{"formula": "strontium telluride (Sr4Te3)", "sg": "#166", "xc": "mBEEF", "remark": "doubtful: it includes the strain energy of another functional's geometry", "formation energy [eV atom⁻¹]": -1.64}
{"formula": "Sc6RuCo", "sg": "I4/mmm", "case": "(100) surface, 6.7 Å film", "xc": "r2SCAN", "density of states within about 0.2 eV of the Fermi energy [states/eV per atom]": 0.945, "electron spin polarization in an energy window around EF [%]": 12.01, "max. atomic spin moment ms [μ_B]": 1.356}
{"formula": "Ru-Rh-Pt compound Ru2Rh3Pt4", "sg": "#12", "case": "(100)-oriented surface, film thickness 21.8 Å", "xc": "HSEsol", "remark": "doubtful: it includes the strain energy of another functional's geometry", "specific surface energy [J/m2]": 3.29}
{"formula": "yttrium aluminum nitride (YAlN2)", "sg": "#33", "case": "(010)-oriented surface, film thickness 10.5 Å", "xc": "PET-OMat-S (machine-learned potential)", "specific surface energy [J/m2]": 1.37}
{"formula": "tin zinc antimonide (SnZn2Sb2)", "sg": "#108", "case": "(100)-oriented surface, film thickness 4.2 Å", "xc": "r2SCAN", "electron work function [eV]": 4.49}
{"formula": "Pb3Cd5S6Te2", "sg": "#8", "case": "V_Pb⁰ center (next to 1 S and 3 Te), pure-element reservoirs, 32-atom supercell", "xc": "r2SCAN", "formation enthalpy [eV]": 1.40}
{"formula": "Ti-Nb-Rh-In compound TiNbRh6In4", "sg": "#139", "xc": "MACE-MPA-0 (machine-learned potential)", "remark": "doubtful: it relaxed to a cell whose proportions differ from the given one's by over 8%", "formation energy [eV atom⁻¹]": -0.49}
{"formula": "Cu-Al compound CuAl6", "sg": "#69", "xc": "r2SCAN", "average volume per atom [Å^3/atom]": 15.1}
{"formula": "Ti-Nb-Mo compound TiNb2Mo3", "sg": "#123", "case": "Hf_Nb center, 1 of 8 replaced", "xc": "r2SCAN", "density of states within about 0.4 eV of the Fermi energy [states/eV per atom]": 1.087}
{"formula": "Ge3Si5", "sg": "I-42m", "case": "P substituting for Ge (site 1 of 2), 1 in 12", "xc": "r²SCAN+rVV10", "substitutional energy [eV]": 0.33}
{"formula": "silver zinc gallium selenide (AgZnGaSe3)", "sg": "#8", "xc": "HSE06", "formation energy [eV atom⁻¹]": -0.66}
{"formula": "Ga2Al2AsSb3", "sg": "#8", "case": "(010)-oriented surface, film thickness 8.5 Å", "xc": "HSE06", "ionization energy [eV]": 5.20}